* LiTaS3 (Amm2): LDA D(E) averaged from about 0.2 eV below to about 0.2 eV above E_F 0.019 states/eV per atom
* NbWS2Se2, 2D slab: GFN1-xTB (tight binding) D(E) averaged from about 0.2 eV below to about 0.2 eV above E_F 0.711 states/eV per atom
* SnNbMoSe6 (P3m1), at 2 GPa: vdW-DF-cx D(E) averaged from about 0.2 eV below to about 0.2 eV above E_F 0.423 states/eV per atom
* Ta3Zr2NbN3 (Cm), (001) biaxial strain, ε = +1.5%: r2SCAN D(E) averaged from about 0.2 eV below to about 0.2 eV above E_F 0.321 states/eV per atom, strain energy 8.684 meV/atom, avg. in-plane stress (+ = tension) 6.489 GPa